amorphous InGaZnO4 of low density (5.53 g/cm³), In atom (bonded to 6 O; to 5 O without the defect; 3.92 Å from the defect) at interstitial H (charge -1; as H on metal; nearest metals Zn at 1.6 Å, Zn at 1.7 Å, Zn at 2.5 Å, Zn at 2.9 Å and Zn at 3.1 Å) by r2SCAN (remark: such values missed their lab check, which had only other elements; a learned potential made the glass; usually not the lowest form at this charge; includes a lasting rearrangement of the glass; the sign means little, as η is near 1) → ¹¹⁵In nuclear quadrupole coupling constant (C_Q) -107 MHz, electric-field-gradient (EFG) asymmetry η 0.92